Computed values

hybrid DFT (HSE06) predicts that trigonal LiPb₃SiSe₄Br₃ (P3m1, trigonal) has a calculated band gap Eg of 2.83 eV.
DD-RSH-CAM with spin-orbit coupling gives orthorhombic HfZrO₄ (hafnium zirconate) (P2₁2₁2₁, orthorhombic) a calculated band gap Eg of 6.58 eV.
DFT (r2SCAN) predicts that CaSbBO5 (C2/c) has a calculated band gap Eg of 3.71 eV.
HSEsol gives monoclinic BiCu₁₆Zn₈Si₇Te₃₁I (Cm, monoclinic) a calculated band gap Eg of 1.03 eV.
hybrid DFT (HSE06) gives orthorhombic SrBiZnVO₆ (Pnma, orthorhombic) a calculated band gap Eg of 4.37 eV.
hybrid DFT (HSE06) gives tetragonal KHf₂N₃ (potassium hafnium nitride) (I4/mmm, tetragonal) a calculated band gap Eg of 2.51 eV.
hybrid DFT (HSE06) gives AuIn15Sn16O56 (R-3m) a calculated band gap Eg of 1.68 eV.
r²SCAN+U gives rhombohedral CaFeVSb₂(PO₄)₆ (R3, rhombohedral) a calculated band gap Eg of 1.41 eV.
hybrid DFT (HSE06) gives tetragonal YScRh₂Te₂ (yttrium scandium rhodium telluride) (P4̄m2, tetragonal) a calculated band gap Eg of 1.01 eV.
DD-r²SCANH with spin-orbit coupling gives trigonal AgCu₂Ga₃O₆ (silver copper gallium oxide) (P3̄m1, trigonal) a calculated band gap Eg of 2.19 eV.
DFT (r2SCAN) gives Zr2AlGe2Sb (Cmcm) a calculated band gap Eg of 0.00 eV.
DFT (r2SCAN) gives hexagonal Re₆RuCN₂ (P6̄m2, hexagonal) a calculated band gap Eg of 0.00 eV.
hybrid DFT (HSE06) predicts that Ca4HfC9 (Im-3m) has a calculated band gap Eg of 0.28 eV.
r²SCANh gives monoclinic La₂InAlO₆ (lanthanum indium aluminum oxide) (P2₁/c, monoclinic) a calculated band gap Eg of 5.73 eV.
DFT (r2SCAN) predicts that monoclinic LiBa₃₂Y₁₆O₄₈F₁₅ (Cm, monoclinic) has a calculated band gap Eg of 0.77 eV.
DFT (r2SCAN) predicts that trigonal FeGa₇N₈ (iron gallium nitride) (P3m1, trigonal) has a calculated band gap Eg of 1.74 eV.
hybrid DFT (HSE06) gives tetragonal Mg₄ZnO₅ (magnesium zinc oxide) (I4/m, tetragonal) a calculated band gap Eg of 5.25 eV.
hybrid DFT (HSE06) gives monoclinic AlVO(PO₄) (C2/c, monoclinic) a calculated band gap Eg of 4.11 eV.
hybrid DFT (HSE06) predicts that trigonal GaAlS₃ (gallium aluminum sulfide) (P3̄m1, trigonal) has a calculated band gap Eg of 2.81 eV.
GW (G0W0@r²SCAN) gives HgInGaSe2S2 (C2) (start: r²SCAN) a calculated band gap Eg of 2.12 eV.
hybrid DFT (HSE06) predicts that LiNbO3-type zinc metagermanate has a calculated band gap Eg of 3.71 eV.
DFT (r2SCAN) gives orthorhombic Co-Ni-Sn compound Co₂NiSn₃ (Cmmm, orthorhombic) a calculated band gap Eg of 0.00 eV.
hybrid DFT (HSE06) gives orthorhombic Y₂Ti₃O₇S₂ (Amm2, orthorhombic) a calculated band gap Eg of 1.79 eV.
hybrid DFT (HSE06) predicts that orthorhombic Al₂SbAs (Pmn2₁, orthorhombic) has a calculated band gap Eg of 1.59 eV.
hybrid DFT (HSE06) gives rhombohedral MgHgO₂ (magnesium mercury oxide) (R3̄m, rhombohedral) a calculated band gap Eg of 3.21 eV.
an optimally tuned hybrid with spin-orbit coupling predicts that monoclinic Tl₂CuVSe₄ (thallium copper vanadium selenide) (C2, monoclinic) has a calculated band gap Eg of 1.26 eV.
r²SCAN+rVV10 gives trigonal CuAl₅S₈ (copper aluminum sulfide) (P3̄m1, trigonal) (non-spin-polarized) a calculated band gap Eg of 1.79 eV.
hybrid DFT (HSE06) predicts that orthorhombic Al₅As₃Se₃ (Pmc2₁, orthorhombic) has a calculated band gap Eg of 2.88 eV.
hybrid DFT (HSE06) predicts that orthorhombic NaAlO₂ (sodium aluminum dioxide) (Pna2₁, orthorhombic) has a calculated band gap Eg of 5.68 eV.
hybrid DFT (HSE06) predicts that monoclinic LaYO₃ (lanthanum yttriate) (C2, monoclinic) has a calculated band gap Eg of 4.87 eV.
DFT (r2SCAN) predicts that monoclinic Hf₃ZrN₂ (hafnium zirconium nitride) (C2/m, monoclinic) has a calculated band gap Eg of 0.00 eV.
hybrid DFT (HSE06) gives Sr2InRuO6 (R-3) a calculated band gap Eg of 2.66 eV.